crystal, symmetry, method, elastic Debye temperature θ_D [K]
Ti4Au4AlTl3, P-43m, HSE06 hybrid DFT, 241.7
CaAuMgZnGa, C2, HSE06 hybrid DFT, 232.0
Cu2HgSiSe2Te2, Fmm2, DFT (PBEsol), 216.2
LaY2Lu3N6, C2/m, DFT (PBEsol), 496.0
Ti3Ni4Ge4, Immm, MACE-MPA-0 (machine-learned potential), 439.9
Ag2In4BiSbTe4, C222, BEEF-vdW, 150.2
Sc2IrPt3, R-3m, HSE06 hybrid DFT, 309.7
Sr3MgPd3, Cmcm, DFT (PBEsol), 226.1
AlSiO3, P-31m, DFT (PBEsol), 795.6
Mg3Hf2TiPd6, Cmmm, MACE-MPA-0 (machine-learned potential), 232.0
Cd4AtCl7, P1, r2SCAN meta-GGA, 85.00
La4PtPd3, Pmm2, DFT (PBEsol), 176.8
CsAsF4, C2, DFT (PBEsol), 116.2
aluminum orthoniobate, C2/c, SevenNet-0 (machine-learned potential), 658.4
Pt5NiGe4, Amm2, DFT (PBEsol), 267.7
Y3InS, Cmcm, DFT (PBEsol), 301.5
Nb2TaMo6, C2/m, PET-OMat-S (machine-learned potential), 368.2
NbW3Mo6, P2_1/m, DFT (PBEsol), 418.2
TaWMo2, P4/mmm, DFT (PBEsol), 387.3
KTlLiRhF6, F-43m, vdW-DF-C09, 302.0
Ga2Al2PAs3, Pmm2, GAM, 383.2
Si2GeO6, Cm, DFT (PBEsol), 828.4
Pd4NiPt4, I4/mmm, PET-OMat-S (machine-learned potential), 251.1
Hf3TiO8, Immm, PBE0, 533.8
Al3BP3As, Pmm2, PET-OMAD-S (machine-learned potential), 514.2
BaVAsO6, P312, DFT (PBEsol), 406.5
Zr3FeCu, C2/m, DFT (PBEsol), 232.7
La2Ru2Al, C2/c, r2SCAN meta-GGA, 237.3
CsKNa2Se2, P2_1/m, MACE-MPA-0 (machine-learned potential), 188.8
K2YScTe8, P422, HSE06 hybrid DFT, 190.0
Mg5BeNiO8, Immm, MACE-MPA-0+D3(BJ) (machine-learned potential), 742.4
Ni8SnAs2, P-1, DFT (PBEsol), 329.2